Simulation summary

Task: estimate the r2SCAN+U result for orthorhombic Ba1 Mn2 O4 (Pbcn).
Answer: average linear thermal expansion coefficient at room temperature from r2SCAN+U in the full quasi-harmonic approximation 12.0 ppm/K, r²SCAN+U fraction of the positive part of CTE(300 K) compensated by modes with γ_i < 0 0.00 % and r2SCAN+U thermoelastic relaxation strength Δ at room temperature 12.78 parts per thousand

Q: What does r2SCAN+U give for orthorhombic Ca1 Mn1 Na1 O4 (Pnma)?
A: The average linear thermal expansion coefficient at room temperature from r2SCAN+U in the full quasi-harmonic approximation is 13.5 ppm/K, the r²SCAN+U fraction of the positive part of CTE(300 K) compensated by modes with γ_i < 0 is 6 % and the r2SCAN+U thermoelastic relaxation strength Δ at room temperature is 12.70 parts per thousand.

Task: estimate the r2SCAN+U result for spinel nickel germanate.
Answer: average linear thermal expansion coefficient at room temperature from r2SCAN+U in the full quasi-harmonic approximation 6.1 ppm/K and r²SCAN+U fraction of the positive part of CTE(300 K) compensated by modes with γ_i < 0 0.00 %